| Formula | Space group | Case | Method | Remark | Result |
|---|---|---|---|---|---|
| tetragonal LiUN2 | I41/amd, tetragonal | (001) facet, 8.3 Å thick film | GGA-PBEsol | - | average nearest-neighbor distance 2.181 Å; slab thickness between the outermost nuclei 5.573 Å; minimum nearest-neighbour distance 2.164 Å |
| WTi3Mo2C6 | C2/m | (110) surface, 8.6 Å film | HSE | - | calculated E_g 0.0 eV |
| orthorhombic NbVO5 | Pmn21, orthorhombic | molybdenum substituting for niobium (Mo_Nb), doped with 12.5% molybdenum | HISS | doubtful: differences from other cells or methods may come from unequal k-meshes, smearings or other settings | highest spin moment of any atom 0.759 μB |
| tetragonal Zr5Te4 | I4/m, tetragonal | (001) facet, 3.8 Å thick film | DFT-LDA | doubtful: it includes the strain energy of another functional's geometry | specific surface energy 1.4 J m-2 |